Computed values

Ag2ZnSiSe4 (I-4), Li on Zn's site, in the growth that favours it most by r2SCAN with HSE06 band edges -> charge-state +1 formation energy (EF at the VB maximum) 1.25 eV, charge-state 0 formation energy (EF at the VB maximum) 0.78 eV, charge-state -1 formation energy (EF at the VB maximum) 0.96 eV
SrGeTeO6 (P312), N on O's site, in the growth that favours it most by r2SCAN with HSE06 band edges -> charge-state +3 formation energy (EF at the VB maximum) 0.83 eV, charge-state +2 formation energy (EF at the VB maximum) 1.32 eV, charge-state 0 formation energy (EF at the VB maximum) 4.06 eV, charge-state -1 formation energy (EF at the VB maximum) 7.20 eV
3R-CuRhO2, Zn atom occupying a Cu lattice site, in the growth that favours it most by r2SCAN with HSE06 band edges (remark: further charges may be stable) -> charge-state +1 formation energy (EF at the VB maximum) 0.30 eV, charge-state 0 formation energy (EF at the VB maximum) 2.38 eV
Li4GeO4 (Cmcm), interstitial O, in the growth that favours it most by r2SCAN with HSE06 band edges (remark: further charges may be stable) -> charge-state +1 formation energy (EF at the VB maximum) 1.66 eV, charge-state 0 formation energy (EF at the VB maximum) 2.79 eV, charge-state -1 formation energy (EF at the VB maximum) 6.59 eV, charge-state -2 formation energy (EF at the VB maximum) 10.22 eV
Al4C2SeS (I-4), vacancy on the C sublattice, site 2a at 0 0 0, in the growth that favours it most by r2SCAN with HSE06 band edges (remark: further charges may be stable) -> charge-state +3 formation energy (EF at the VB maximum) -0.34 eV, charge-state +2 formation energy (EF at the VB maximum) -0.63 eV, charge-state +1 formation energy (EF at the VB maximum) 0.57 eV, charge-state 0 formation energy (EF at the VB maximum) 2.19 eV
wurtzite-derived zinc silicon nitride, O atom occupying a N lattice site, site 4a at 0.06 0.6 0.35, in the growth that favours it most by r2SCAN with HSE06 band edges (remark: further charges may be stable) -> charge-state +1 formation energy (EF at the VB maximum) -1.95 eV, charge-state -1 formation energy (EF at the VB maximum) 7.39 eV
VOF3 (P21/c), interstitial F, in equilibrium with the phases into which the crystal would decompose by r2SCAN+rVV10 with HSE06 band edges -> charge-state +2 formation energy (EF at the VB maximum) 1.16 eV, charge-state +1 formation energy (EF at the VB maximum) 0.58 eV, charge-state 0 formation energy (EF at the VB maximum) 2.97 eV, charge-state -1 formation energy (EF at the VB maximum) 6.07 eV
C10Cl8 (octachloronaphthalene) (P21/c), H interstitial, in equilibrium with the phases into which the crystal would decompose by r2SCAN+rVV10 with HSE06 band edges -> charge-state +1 formation energy (EF at the VB maximum) 0.76 eV, charge-state 0 formation energy (EF at the VB maximum) 1.01 eV, charge-state -1 formation energy (EF at the VB maximum) 2.54 eV